Computed values

- SnGeSSe (Pmmn), at 1 GPa: PET-MAD-S 1.6 (machine-learned potential) (remark: doubtful: it relaxed to a cell whose proportions differ from the given one's by over 8%) mean atomic volume 24.4 Å3/atom